First-principles data

crystal; method; result
chemisorbed oxygen on W(110); HSE06 (our DFT code); O adsorption energy from 1/2 to 1 ML -3.60 eV
a Σ9(221) grain boundary in Cu with its tight atom taken out; LDA (SIESTA, on a learned potential's structure, single-ζ); specific resistance 0.2419 fΩ m²
B-doped a-Ti0.50Si0.50/Si contact (sample 13, dopant on Si site 2 in the film, coordination 4 Ti + 3 Si); PET-MAD (a learned potential, unrelaxed); segregation energy from the bulk -0.276 eV
surface oxygen on a monolayer Pt film on Ir(111) after 1000 × 10⁻⁶ Torr·s of O2 at 700 K; PET-MAD (a learned potential); "adsorption energy of the last O atoms -1.74 eV; mean O adsorption energy -1.69 eV"
Se in a void on the film side of the a-Ti0.50Si0.50/Si interface (wide sample 2, site 2, coordinated by 3 Ti and 7 Si); DFT-r2SCAN; "volume added by the dopant 27.7 Å³; energy left once the dopant is taken out 0.00020 eV; volume change left once the dopant is taken out, in size 0.48 Å³"
Σ19(116) grain boundary in Cu with C in hole 1 and S in hole 2 and C for its roomy atom and S for its tight atom; PET-MAD (a learned potential, grain ang: 18, relaxed ang: 14); "segregation energy per defect -0.576 eV; boundary energy -0.155 J/m²; excess volume 1.49 Å"
surface oxygen on a monolayer Rh film on Ru(0001) after 30 × 10⁻⁶ Torr·s of O2 at 200 K; PET-MAD (a learned potential); "adsorption energy of the last O atoms -1.37 eV; mean O adsorption energy -2.28 eV"
C dopant occupying Si site 2 in plane 1 of an amorphous Ti0.33Si0.67 contact to Si (1 Ti and 4 Si nearest neighbors, sample 3); r2SCAN (VASP, relaxed); "segregation energy from the bulk -0.21 eV; shift of the electron barrier 0.0987 eV; volume added by the dopant -14.6 Å³"
atomic oxygen on a -2% strained Ru(0001) surface; r2SCAN (VASP, four layers); "O adsorption energy at 1/4 ML -2.89 eV; change in work function at 1/4 ML 0.18 eV; upright O vibration at 1/4 ML 517 cm⁻¹"
a-Ti0.33Si0.67/Si interface model 1 with Ga_Si in plane 4 (site 4, 4 Si in the first shell); DFT-r2SCAN; "volume added by the dopant 0.468 Å³; energy left once the dopant is taken out 8e-05 eV; volume change left once the dopant is taken out, in size 0.23 Å³"
As migration path Si(0)-Si(+2)-O at the SiO2-on-Si(111) interface (model A, entry 8, Si-Si spacing 2.41 Å, Si-O-Si angle 130 deg); DFT-HSE06; "formation energy relative to the atom in crystalline Si 1.56 eV; energy change in the hop 1.21 eV; migration barrier 1.54 eV"
Sb hopping along Si⁰-Si²⁺-O at a thick Si(001)/SiO2 interface, model C (entry 30: Si-Si 2.33 Å, Si-O-Si 141°); r2SCAN (CP2K, on a learned potential's structure); "formation energy relative to the atom in crystalline Si 3.07 eV; energy change in the hop -0.620 eV"
Σ5(310) grain boundary of Mo doped interstitially with O at site 1; LDA (CP2K, unrelaxed, basis: double-ζ polarised); specific resistance 0.9472 fΩ m²
B-doped W Σ17(410) grain boundary (interstitial site 1); r2SCAN (our DFT code, on a learned potential's structure); specific resistance 1.027 fΩ m²
H3Si–NH2 bond insertion by SiF(OH); OrbMol (a learned potential, on PBE0 structures); "binding energy of the complex 31.23 kJ/mol; insertion barrier 38.76 kJ/mol; reaction energy -135.30 kJ/mol"
a-Ni0.50Si0.50/Si interface model 4 with Sn_Si in plane 4 (site 3, 4 Si in the first shell); r2SCAN (VASP, relaxed); "segregation energy from the bulk -0.0387 eV; shift of the electron barrier -0.0189 eV; volume added by the dopant 7.19 Å³"
a-Ti0.50Si0.50/Si interface model 14 with S_Si in plane 3 (site 1, 4 Si in the first shell); PET-MAD (a learned potential, unrelaxed); segregation energy from the bulk -0.418 eV
boron incorporated on the silicon site surrounded by 2 Ti, 2 Ge and 2 Si (plane 1, site 3) in sample 4 of Si0.5Ge0.5 contacted with amorphous Ti0.33(Si,Ge)0.67; HSE06 with spin–orbit coupling; "segregation energy from the bulk -0.595 eV; shift of the electron barrier 0.0978 eV"
W Σ13(510) GB with segregated Si (interstitial site 1) and a host vacancy (loose site); PET-MAD (a learned potential); "segregation energy per defect -1.64 eV; excess volume 1.22 Å"
P hopping along Si⁰-Si²⁺-O at a Si(111)/SiO2 interface, model A (entry 20: Si-Si 2.39 Å, Si-O-Si 135°) at -7.0% strain; PET-MAD (a learned potential); "formation energy relative to the atom in crystalline Si 2.18 eV; energy change in the hop 1.44 eV"
Sn for Si in the film (site 8, with 8 Ti and 1 Si as neighbours) at a contact of amorphous Ti0.62Si0.38 on Si, sample 2; PET-MAD (a learned potential, unrelaxed); segregation energy from the bulk 0.87 eV
B hopping along Si⁰-Si³⁺-O at a Si(110)/SiO2 interface, model A (entry 1: Si-Si 2.33 Å, Si-O-Si 125°); PET-MAD (a learned potential); "energy change in the hop -0.630 eV; migration barrier 1.63 eV"
atomic oxygen on a +1% strained Nb(110) surface; the mean of r2SCAN and BEEF-vdW; "O adsorption energy at 1/4 ML -4.86 eV; O adsorption energy from 1/4 to 1/2 ML -4.62 eV; change in work function at 1/4 ML -0.10 eV; upright O vibration at 1/4 ML 468 cm⁻¹; energy of swapping the top two layers under oxygen 0.00 eV/atom"
a-Y0.33Si0.67/Si interface model 4 with As_Si in plane 3 (site 3, 4 Si in the first shell); HSE06 with spin–orbit coupling (our DFT code); "segregation energy from the bulk -0.56 eV; shift of the electron barrier -0.685 eV"